Simulation summary

At the r²SCAN level, Cu4Al(010) (space group P21/m) (8.3 Å thin film) shows a γ_surf of 1.53 J/m^2. At the vdW-DF2 level, 2H-barium nickelate(11-20) (5.6 Å thin film) (remark: doubtful: it includes the strain energy of another functional's geometry) shows a γ_surf of 1.06 J/m^2. At the GGA-PBEsol level, the (110) surface of CaZnP (space group C2/m) (3.7 Å film) shows a γ_surf of 1.00 J/m^2. At the MACE-MPA-0 (machine-learned potential) level, the (110) surface of SrCaAuAg (space group F-43m) (10.5 Å film) shows a γ_surf of 0.42 J/m^2. At the rev-vdW-DF2 level, Ni2CuAl4(10-11) (space group R-3m) (10.4 Å thin film) (remark: doubtful: it includes the strain energy of another functional's geometry) shows a γ_surf of 1.93 J/m^2. According to DFT-LDA, the (010) surface of CuSbTe (space group Pnma) (8.6 Å film) (remark: doubtful: it includes the strain energy of another functional's geometry) has a γ_surf of 0.51 J/m^2. According to SevenNet-0 (machine-learned potential), the (10-11) surface of CuAl4 (space group R-3m) (7.3 Å film) has a γ_surf of 0.70 J/m^2. According to MACE-MPA-0 (machine-learned potential), NbPt3Al2(101) (space group P4/mmm) (10.9 Å thin film) has a γ_surf of 1.71 J/m^2. At the GGA-PBEsol level, Nb5S4(101) (space group I4/m) (12.5 Å thin film) shows a γ_surf of 1.68 J/m^2. At the PET-MAD-S 1.6 (machine-learned potential) level, TiTa2Ge2(100) (space group P4/mbm) (13.4 Å thin film) shows a γ_surf of 2.44 J/m^2. According to r2SCAN+D3(BJ)-ATM, the (11-20) surface of Zr2TiVN4 (space group R3m) (7.7 Å film) has a γ_surf of 2.78 J/m^2. At the GGA-PBEsol level, the (100) surface of Tl2ZnF4 (space group I4/mmm) (6.2 Å film) shows a γ_surf of 0.33 J/m^2. At the GGA-PBEsol level, Pd6AlSn2(10-10) (space group P-62m) (6.1 Å thin film) shows a γ_surf of 1.40 J/m^2. At the HSE level, TiAg2(10-11) (space group P6/mmm) (4.5 Å thin film) (remark: doubtful: it includes the strain energy of another functional's geometry) shows a γ_surf of 1.11 J/m^2. According to HSEsol+SOC, the (100) facet of barium thioaluminate (BaAl2S4) (space group I422) (11.5 Å thin film) (remark: doubtful: it includes the strain energy of another functional's geometry) has a γ_surf of 0.26 J/m^2. At the r2SCAN+SOC level, TaNb2(001) (space group I4/mmm) (19.7 Å thin film) shows a γ_surf of 2.43 J/m^2.